According to DFT-r2SCAN, the C-La pair (CO–LaHf) in monoclinic HfO2 (charge -1, on the O site with 4 Hf at 2.14 to 2.25 Å, atom: O with 2 Hf at 1.98 to 2.08 Å and 1 La at 2.30 Å, 2.3 Å from the defect) has a Bader charge of O (ground state) of -1.28 e and a change in the Bader charge of O (from the perfect crystal) of 0.01 e.